We ran r2SCAN+U on the (01-12) surface of CoSnB2O6 (#148) (top layer a half layer of B2O2, then 2 O) and found that its Δz of surface O (positive away from the slab center) is -0.16 Å and its Δz of surface B (positive away from the slab center) is -0.57 Å.
When the (001) surface of ZnMo2Ti6 (#12) (top layer a half layer of Zn, then Ti) is calculated with r²SCAN, the Δz of surface Zn (positive away from the slab center) is -0.11 Å.
When the (14-50) surface of KAsF6 (#148) (top layer F, then F, F and KAs) is calculated with r²SCAN, the Δz of surface F (positive away from the slab center) is 0.01 Å.
We ran r²SCAN on the (101) surface of Zr2Sb (#139) (top layer a half layer of Zr, then Zr and Sb) and found that its Δz of surface Zr (positive away from the slab center) is -0.17 Å.